First-principles data

NaZnIn3Bi4 in P-43m
functional: r2SCAN+rVV10
volume: 33.3 Å³ per atom